Simulation summary

Calculations on a Cl atom (in AlCl2; bonded to Al) of the adsorbed product of the step O-H* + AlCl3 → O-AlCl2* + HCl on monoclinic HfO₂(001) hydroxylated to 7.6 bridged OH groups/nm² (adsorbate coverage of 0.95 per nm²) with HSE06 ΔSCF on r2SCAN+rVV10 geometries (remark: not checked against measurements; the product may have lower forms) yield a Cl 2p3/2 binding energy minus that of Cl bonded to Al in gaseous AlCl₃ of -2.89 eV.